monoclinic Pt4GeSi3 in No. 6 | r2SCAN | shortest distance from Pt to its first shell of neighbours: 2.401 Å | longest distance from Pt to its first shell of neighbours: 3.015 Å
monoclinic Pt2PdNiSi4 in No. 6 | LDA | shortest distance from Pt to its first shell of neighbours: 2.336 Å | longest distance from Pt to its first shell of neighbours: 2.848 Å